Computed values

revTPSS gives lead titanium tin oxide (Pb3Ti2SnO9) (Cm, No. 8) (-1.5% uniaxial strain parallel to [001]) a conduction-band effective mass of 1.32 m₀. GLLB-SC gives CH4N2Se (P4/nmm, No. 129) (pressure: 1 GPa) a conduction-band effective mass of 0.96 m₀. rVV10 gives C2N2S2Se (Pnma, No. 62) ((001) plane strained biaxially by +3.6%) (remark: doubtful) a conduction-band effective mass of 0.81 m₀. DFT-LDA gives SiSn (I-4) (+1.6% biaxial strain in the (001) plane, other dimensions held) (remark: doubtful) a conduction-band effective mass of 0.12 m₀. GGA-PBEsol predicts that HgZn5S4Te2 (R3) has a conduction-band effective mass of 0.11 m₀. r2SCAN+D3(BJ) predicts that C8H8BrNSe2 (P21) (at 2 GPa) has a conduction-band effective mass of 1.89 m₀. rVV10 predicts that C8H7AsO2 (P21, No. 4) has a conduction-band effective mass of 2.49 m₀. GGA-PBEsol gives Mg2GeO4 (I-42d, No. 122) a conduction-band effective mass of 0.35 m₀.